GGA-PBEsol gives Mg4SnSiO8 in P3m1 a theoretical energy band gap of 3.0 eV.